First-principles data

Within optB88-vdW//rev-vdW-DF2, H loss from CH₂CHCCH* to give CHCHCCH* and H* on the Si-terminated (10-11) facet of hexagonal-phase MoSi₂ (remark: the same calculation in rev-vdW-DF2 missed its lab check; a much lower path may exist) is found to have an activation energy (E_a) relative to the adsorbed reactant state of 1.20 eV and an E_TS relative to the gas-phase reactant of -2.19 eV.
Within HSE06 ΔSCF on r2SCAN+rVV10 geometries, a Zr atom (bonded to 4 Cl, and to 2 N of the surface) of intact adsorbed ZrCl4 on Si(100)(2×1) with 0.5 ML NH₂ and 0.5 ML H paired on each dimer, with NH₂ confined to one side of the row (coverage 0.85 per nm²) (remark: its lab check passed, but had no case like this; its calibration, in a metal, may not carry over; less sure, as electrons probably drifted into a level that the hole pulls down; less sure for a transition metal in a compound) is found to have a Zr 3d5/2 BE (vs. E_vac of the adsorbate-free surface, one-point calibration to experiment) of 186.29 eV.
the unimolecular gas-phase decomposition of Mg(OH)₂ to Mg(OH) + OH was studied in r2SCAN-D4//ωB97X-D3(BJ) (remark: not checked against measurements), where its bond dissociation energy (BDE) at 0 K equals 4.46 eV.
In at the coincidence interface of Cu(111) with Ti-terminated TiN(111) (one solute atom per 0.66 nm², matched at 4:3 surface cells, rotated by 30°, TiN strained by -2.4% and -2.4%) was studied in DFT (PBEsol) (remark: the same calculation in r2SCAN missed its lab check; an idealized interface, with no sites tried inside the TiN; the conductor would break within itself first), where its change in ideal work of separation per segregant atom, Rice-Wang thermodynamic model, segregant on the TiN fracture surface (negative if embrittling) equals -0.66 eV.